DFT results

- the gas-phase dissociative ionization e⁻ + EtCHO → CH3CH2CO + H⁺ + 2 e⁻, parent molecule: propanal: ωB97M-V//ωB97X-D3(BJ) thermochemical threshold energy at 0 K 17.22 eV
- the gas-phase dissociative ionization e⁻ + Zn(NMe2) → Zn⁺ + NMe2 + 2 e⁻: r²SCAN-D4//ωB97X-D3(BJ) (remark: not checked against measurements) thermochemical threshold energy at 0 K 9.86 eV
- CoCl⁻ formation by electron attachment to gas-phase CoHCl with loss of a neutral hydrogen atom: B2GP-PLYP-D3(BJ)//ωB97X-D3(BJ) (remark: not checked against measurements) thermochemical threshold energy at 0 K 1.36 eV
- gas-phase dissociative electron attachment e⁻ + Hf(MeCp)2Me → Hf(MeCp)Me⁻ + MeCp: B2GP-PLYP-D3(BJ)//ωB97X-D3(BJ) (remark: not checked against measurements; spin-contaminated) thermochemical threshold energy at 0 K 4.50 eV
- gas-phase electron-impact dissociative ionization e + RuH(CO)4 → RuH(CO)3⁺ + CO + 2e: ωB97M-V//ωB97X-D3(BJ) (remark: not checked against measurements; far from the other functionals) thermochemical threshold energy at 0 K 8.46 eV
- gas-phase ion-pair formation e⁻ + Mo(EtCp)(CO)2 → Mo(CO)2⁺ + EtCp⁻ + e⁻: r²SCAN-D4//ωB97X-D3(BJ) (remark: not checked against measurements) thermochemical threshold energy at 0 K 9.94 eV
- the gas-phase dissociative electron attachment e⁻ + TeH(NEtMe) → TeH + NEtMe⁻: PBE0-D3(BJ)//ωB97X-D3(BJ) (remark: not checked against measurements) thermochemical threshold energy at 0 K 1.08 eV
- Cl⁻ + GeH2Cl⁺ ion-pair channel of gas-phase GeH2Cl2 under electron impact: CCSD(T)//ωB97X-D3(BJ) (remark: not checked against measurements) thermochemical threshold energy at 0 K 8.53 eV
- I⁻ + LaI(OH)⁺ ion-pair channel of gas-phase LaI2(OH) under electron impact: ωB97M-V//ωB97X-D3(BJ) (remark: not checked against measurements) thermochemical threshold energy at 0 K 6.42 eV
- gas-phase EI fragmentation Nb(O)H2 + e⁻ → [Nb(O)H]⁺ + H + 2e⁻: CCSD(T)//ωB97X-D3(BJ) (remark: not checked against measurements; some of this molecule's thresholds have a large triples correction) thermochemical threshold energy at 0 K 10.47 eV
- gas-phase dissociative electron attachment e⁻ + CH2NH2 → CH2=NH + H⁻, parent molecule: aminomethyl radical: CCSD(T)//ωB97X-D3(BJ) (remark: not checked against measurements) thermochemical threshold energy at 0 K 0.82 eV
- gas-phase electron-impact dissociative ionization e + CH2FCF2 → CF2⁺ + CH2F + 2e, parent molecule: 1,1,2-trifluoroethyl radical: r²SCAN-D4//ωB97X-D3(BJ) (remark: not checked against measurements) thermochemical threshold energy at 0 K 13.58 eV